First-principles data

Y2Co4SiGeAs2 in Amm2 by OFR2 → near-Fermi-level density of states (DOS, window half-width ≈ 0.4 eV) 0.556 states/eV per atom, spin polarisation of the electronic states near the Fermi level 16.21 %, largest local spin magnetic moment μ_spin 0.664 μB
SrYSi in I4/mmm, lattice fixed to that of SrYGa by PBEsol → near-Fermi-level density of states (DOS, window half-width ≈ 0.2 eV) 0.871 states/eV per atom, Drude plasma energy ħω_p averaged over directions 2.048 eV, ω_p (basal plane) 2.117 eV, bare c-axis plasma frequency ω_p,c 1.902 eV, direction-averaged ρλ 28.79 10⁻¹⁶ Ω m², ρλ perpendicular to the c-axis 27.97 10⁻¹⁶ Ω m²